B8 BaO
functional: r2SCAN
band gap's slope at 300 K (by thermal expansion): -0.04 meV/K
band gap's zero point shift (by thermal expansion): -5 meV
band gap's shift at 300 K (by thermal expansion): -13 meV